{"formula": "MgNiAs2O7", "sg": "P2_1/c", "xc": "r2SCAN+U", "conduction-band effective mass at 9° from the normal to the (001) plane [mₑ]": 0.45, "me* perpendicular to that axis [mₑ]": 0.49}
{"formula": "SrPa2N4", "sg": "Cmcm", "xc": "r2SCAN", "me* along a [mₑ]": 0.99, "electron effective mass along the c axis [mₑ]": 1.4, "b-axis electron effective mass [mₑ]": 1.6}
{"formula": "Ca10Al3Ti4Ta3Si10O50", "sg": "P-1", "xc": "r2SCAN", "b-axis electron effective mass [mₑ]": 0.84, "electron eff. mass (3° off the (100) normal) [mₑ]": 8.6}
{"formula": "C12H14Cl2N2OS", "sg": "P-1", "xc": "r2SCAN+rVV10", "electron effective mass along a direction 12° from [100] [mₑ]": 6.9, "electron effective mass at 19° from the normal to the ac plane [mₑ]": 24}
{"formula": "ZnBeS2", "sg": "Pna2_1", "xc": "r2SCAN", "b-axis electron effective mass [mₑ]": 0.36, "electron effective mass along the c axis [mₑ]": 0.40, "me* along a [mₑ]": 1.8}
{"formula": "K4AtBr3", "sg": "Cmmm", "xc": "r2SCAN+rVV10", "me* along a [mₑ]": 0.35, "b-axis electron effective mass [mₑ]": 0.36, "electron effective mass along the c axis [mₑ]": 0.36}
{"formula": "Rb2Y2US6", "sg": "C2/m", "xc": "r2SCAN+rVV10", "me* along a [mₑ]": 16, "b-axis electron effective mass [mₑ]": 28}
{"formula": "hexagonal Dy(OH)3", "xc": "r2SCAN", "effective mass of electrons in the (001) plane [mₑ]": 0.61, "electron effective mass along the c axis [mₑ]": 0.55}
{"formula": "C19H17NO2", "sg": "P-1", "xc": "r2SCAN+rVV10", "conduction-band effective mass at 18° to the b direction [mₑ]": 3.5, "electron effective mass at 10° from [11−1] [mₑ]": 7.0, "electron effective mass at 23° from [101] [mₑ]": 13}
{"formula": "C15H12N4O2", "sg": "P-1", "xc": "r2SCAN+rVV10", "electron eff. mass (16° off the (100) normal) [mₑ]": 6.3, "me* (16° from [001]) [mₑ]": 13}
{"formula": "CePtCl6", "sg": "C2/m", "xc": "r2SCAN+rVV10", "electron effective mass along the c axis [mₑ]": 49}
{"formula": "NaZnHSe", "sg": "R-3m", "xc": "r2SCAN", "effective mass of electrons in the (001) plane [mₑ]": 0.17, "electron effective mass along the c axis [mₑ]": 0.46}
{"formula": "K3PO3S", "sg": "P21/m", "xc": "r2SCAN", "electron effective mass at 14° from [10−1] [mₑ]": 0.42, "b-axis electron effective mass [mₑ]": 0.46, "electron effective mass at 3° from [101] [mₑ]": 0.49}
{"formula": "C5H7CdCl2N3O3", "sg": "P-1", "xc": "r2SCAN+rVV10", "electron effective mass along [110] [mₑ]": 3.4, "conduction-band effective mass at 17° from the normal to the (001) plane [mₑ]": 37}
{"formula": "AgSbSe2F6", "sg": "C2/c", "xc": "r2SCAN", "me* (2° from [001]) [mₑ]": 1.0, "electron eff. mass (2° off the (100) normal) [mₑ]": 2.8, "b-axis electron effective mass [mₑ]": 3.3}
{"formula": "Ba2ZrTe2S2", "sg": "I4/mmm", "xc": "r2SCAN+rVV10", "effective mass of electrons in the (001) plane [mₑ]": 0.21}
{"formula": "Ca2HfSnN4", "sg": "P2/m", "xc": "r2SCAN", "electron effective mass along a direction 3° from [100] [mₑ]": 0.24, "b-axis electron effective mass [mₑ]": 0.59, "conduction-band effective mass at 3° from the normal to the (001) plane [mₑ]": 0.80}
{"formula": "CsMn(NO2)3", "sg": "R3", "xc": "r2SCAN+U", "effective mass of electrons in the (001) plane [mₑ]": 15, "electron effective mass along the c axis [mₑ]": 16}
{"formula": "CaSeO4", "sg": "I4_1/amd", "xc": "r2SCAN", "effective mass of electrons in the (001) plane [mₑ]": 0.59, "electron effective mass along the c axis [mₑ]": 0.51}
{"formula": "C14H14CoN2O4", "sg": "P-1", "xc": "r2SCAN+rVV10", "electron effective mass at 2° from [011] [mₑ]": 1.2, "electron eff. mass (10° off the (100) normal) [mₑ]": 4.8, "electron effective mass at 13° from [01−1] [mₑ]": 14}
{"formula": "Fr2Se2", "sg": "Immm", "xc": "r2SCAN+rVV10", "b-axis electron effective mass [mₑ]": 0.52, "electron effective mass along the c axis [mₑ]": 0.62, "me* along a [mₑ]": 0.70}
{"formula": "Ca3Hf3WN8", "sg": "R-3m", "xc": "r2SCAN", "effective mass of electrons in the (001) plane [mₑ]": 0.36, "electron effective mass along the c axis [mₑ]": 0.46}
{"formula": "TlNiSO4", "sg": "P21/m", "xc": "r2SCAN+U", "electron effective mass along a direction 2° from [100] [mₑ]": 0.29, "b-axis electron effective mass [mₑ]": 2.1, "conduction-band effective mass at 2° from the normal to the (001) plane [mₑ]": 3.3}
{"formula": "Tl3MnBr5", "sg": "I4/mcm", "xc": "r2SCAN+U+rVV10", "effective mass of electrons in the (001) plane [mₑ]": 0.93, "electron effective mass along the c axis [mₑ]": 4.4}